Simulation summary

r²SCAN+rVV10 run on NiAl(110) surface carrying 13.0 adsorbed sulfur atoms per nm², with no adsorbates beforehand, 0.92 nm² cell (remark: a rebuilt layer, which a real surface needn't reach; from a provisional projection) finished: mean ICOHP of the intact back bonds to Ni before the modification (surface Al bonded to 2 S of the added atoms) = -1.45 eV, mean ICOHP of the intact back bonds to Ni after the modification (surface Al bonded to 2 S of the added atoms) = -1.14 eV
transition-state theory on r²SCAN+rVV10 run on amorphous SiO2 surface bearing 4.1 OH groups per nm², reaction O-[C4H12NSi]* + TiCl4 → O-TiCl3* + [C4H12NSi]Cl at a full inhibitor layer of bis(dimethylamino)dimethylsilane (bound by SiMe2(NMe2)2 + H* → SiC4H12N* + C2H7N; 2.1 per nm²), less one molecule per cell,, 1.45 nm² cell, gas at 10 Pa (remark: not checked against measurements; one patch of a glass that a learned potential made; the reference layer relaxed to a lower form; the slab has a lower form; with estimated vibrations) finished: log10 of the prefactor of the reaction from the adsorbed state in s⁻¹ (250 °C) = 13.1, log10 of the rate constant of the reaction from the adsorbed state in s⁻¹ (250 °C) = -4.9
transition-state theory on r²SCAN+rVV10 run on clean (110) facet of W, reaction IMe → C5H7N2* + H* (by C-H scission; IMe = 1,3-dimethylimidazol-2-ylidene), 1.13 nm² cell, gas at 10 Pa (remark: this method missed its lab check on sticking probabilities; assumes that the H is carried off) finished: log10 of the net rate per site in s⁻¹, ignoring competing reactions (150 °C) = 1.8, log10 of the net rate per site in s⁻¹, ignoring competing reactions (250 °C) = 3.8, log10 of the net rate per site in s⁻¹, ignoring competing reactions (350 °C) = 4.3, log10 of the net rate per site in s⁻¹, ignoring competing reactions (450 °C) = 4.3
HSE06 (relaxed in HSE06) run on O-site N dopant in amorphous InGaZnO (In/Ga/Zn = 1/4/1), at an O site originally bonded to Ga at 1.91 Å, Zn at 1.92 Å, In at 2.44 Å (remark: a learned potential made the glass; not checked against measurements, and a related check on crystals missed; the RPA puts such levels lower in energy; one site in one model) finished: transition level below conduction band (+1/-1) = 1.08 eV